First-principles data

We ran r2SCAN+U on Li2CoO2 [P-3m1, #164] and found that its cell volume per atom is 9 Å³/atom.
We ran r2SCAN+rVV10 on CuSbSe2 [P3m1] and found that its cell volume per atom is 23 Å³/atom.
We ran DFT (r2SCAN) on FeAl12 [Im-3, #204] and found that its cell volume per atom is 16 Å³/atom.
When InTaS4 [P4122, #91] is calculated with r2SCAN+rVV10, the cell volume per atom is 24 Å³/atom.